First-principles data

zinc-blende GaAs in F-43m, interstitial C, charge 0, Cs but nearly C2v symmetry by HSE06 at r²SCAN's lattice (remark: the ground state's spin is unsure) → C-As bond distance at the defect in the 64-site cell with one k-point 1.835 Å